First-principles data

compound	symmetry	case	theory	remark	highest phonon wavenumber at q = 0 (without LO–TO splitting) [cm-1]
rhombohedral Mg2HfTiO6	R3	uniaxial strain ε = +0.75% along [0001]	DFT (PBEsol)	without LO-TO splitting	758
monoclinic Hf3N4	C2/m	-	DFT (r2SCAN)	without LO-TO splitting	779
rhombohedral SrLaSbS	R3m	-	SevenNet-0 (machine-learned potential)	without LO-TO splitting	166
monoclinic In2AlGaTe4	C2	-	DFT (r2SCAN)	without LO-TO splitting	314
trigonal CsYCdI6	P312	-	DFT-LDA	without LO-TO splitting	181
monoclinic TiPt2S3Se3	Cm	(001) in-plane biaxial strain of -2.25%	rVV10	without LO-TO splitting	388
cubic AgCuAl6	Fm-3m	-	PET-OMAD-S (machine-learned potential)	without LO-TO splitting	359
rhombohedral In4PAs2Sb	R3m	-	DFT (PBEsol)	without LO-TO splitting	302